Computed values

r2SCAN+rVV10 gives the reaction MoO2Cl2 → MoO2Cl* + Cl* at a full inhibitor layer of butanethiol (bound by BuSH → C4H9S* + H*; 3.6 per nm²), less one molecule per cell, on clean CoSi₂(111) terminated by a Si-Co-Si trilayer (1.10 nm² surface unit cell) a Mo–Cl distance between the reacting atoms in the transition state of 2.88 Å, a Mo–Si distance between the reacting atoms in the transition state of 3.25 Å and a Cl–Si distance between the reacting atoms in the transition state of 3.16 Å.
r2SCAN+rVV10 gives the reaction MoCl5 → MoCl4* + Cl* at a full inhibitor layer of (dimethylamino)trimethylsilane (bound by SiMe3(NMe2) → SiC5H14N* + ½ H2; 2.0 per nm²) on bare Cu(100) (1.01 nm² cell) (remark: an unconfirmed saddle) a Mo–Cl distance between the reacting atoms in the transition state of 2.94 Å and a Cl–Cu distance between the reacting atoms in the transition state of 2.29 Å.